DFT results

## WMoAl2 in Pm, on the lattice of WMoNi2
DFT-LDA results
N(E) within ~0.2 eV of EF: 0.450 states/eV per atom

## AuNi₂ in I4/mmm, #139
AM05 results
N(E) within ~0.2 eV of EF: 1.545 states/eV per atom
mean Fermi speed: 2.216 10⁵ m/s
degree of spin polarisation around EF: -75.88 %
maximum local spin moment: 0.530 Bohr magnetons

## AuNi₄Yb in F4̄3m, #216
DFT-LDA results
remark: 4f moments left out
N(E) within ~0.2 eV of EF: 1.106 states/eV per atom
maximum local spin moment: 0.000 Bohr magnetons

## InIr₂Y₂ in Immm, #71, (100)-plane biaxial strain: +3%
r2SCAN meta-GGA results
N(E) within ~0.2 eV of EF: 0.638 states/eV per atom
E(ε) − E(0): 17.02 meV atom⁻¹
average in-plane stress (tensile positive): 3.893 GPa